First-principles data

formula, functional, remark, result
tetragonal ZnGeAs₂(110) on a tetragonal AlInP₂(100) [zincblende (110)] substrate, r²SCAN+rVV10 with HSE06 band edges, not checked against measurements, VBM of ZnGeAs₂ relative to AlInP₂ 0.80 eV; CBM of ZnGeAs₂ relative to AlInP₂ -0.37 eV
I4/mmm Th2N2Te(101) on P42/nmc ZrO2(101), r²SCAN+rVV10 with HSE06 band edges, -, VBM of Th₂N₂Te relative to ZrO₂ 3.19 eV; CBM of Th₂N₂Te relative to ZrO₂ -0.46 eV